First-principles data

Al4BN5 (space group R3m) was studied in TM (remark: doubtful: it includes the strain energy of another functional's geometry), where its formation energy from the elements equals -1.19 eV/atom.